DFT results

gaseous Co(acac)2⁺, quintet, cation of: bis(acetylacetonato)cobalt | r²SCAN-D4//ωB97X-D3(BJ) (remark: the triplet is spin-contaminated, so the true gap may differ much) | electronic energy of the triplet relative to the quintet 0.71 eV
gaseous FeCl2(CO)2, name: dicarbonyldichloroiron | PBE0-D3(BJ)//ωB97X-D3(BJ) | electronic energy of the triplet relative to the quintet 0.48 eV
gaseous MoBr2(CO), name: dibromo(carbonyl)molybdenum | r²SCAN-D4//ωB97X-D3(BJ) | electronic energy of the triplet relative to the quintet 0.05 eV
gaseous CoS⁻, quintet, anion of: cobalt monosulfide | ωB97M-V//ωB97X-D3(BJ) (remark: the triplet is spin-contaminated, so the true gap may differ much; a ground state's spin is unsure) | electronic energy of the triplet relative to the quintet -0.01 eV
gaseous Mn(allyl)2⁻, quintet, anion of: bis(allyl)manganese | B2GP-PLYP-D3(BJ)//ωB97X-D3(BJ) (remark: the triplet is spin-contaminated, so the true gap may differ much; a ground state's spin is unsure) | electronic energy of the triplet relative to the quintet 0.25 eV
gaseous CoS2⁻, quintet, anion of: cobalt disulfide | r²SCAN-D4//ωB97X-D3(BJ) (remark: the triplet is spin-contaminated, so the true gap may differ much; a ground state's spin is unsure) | electronic energy of the triplet relative to the quintet 0.30 eV
gaseous IrCl2⁺, quintet, cation of: iridium dichloride | ωB97M-V//ωB97X-D3(BJ) | electronic energy of the triplet relative to the quintet 0.19 eV
gaseous CoCl2(tmeda)⁺, quintet, cation of: dichloro(tetramethylethylenediamine)cobalt | r²SCAN-D4//ωB97X-D3(BJ) | electronic energy of the triplet relative to the quintet 0.36 eV